Calculated properties

At the HSE06 (relaxed in HSE06) level, one extra water molecule, undissociated or as two hydroxyl groups, in amorphous Ga-Zn oxide with Ga:Zn = 1:2 (at a site beside a void where it rests at charge 0 as two hydroxyls, with O bonded to Ga at 1.98 Å, Zn at 2.06 Å, Zn at 2.11 Å, and O bonded to Zn at 2.03 Å, Zn at 2.08 Å, Zn at 2.09 Å) (remark: a learned potential made the glass; not checked against measurements, and a related check on crystals missed; one site in one model) shows an energy of two hydroxyls relative to the intact molecule of -0.51 eV.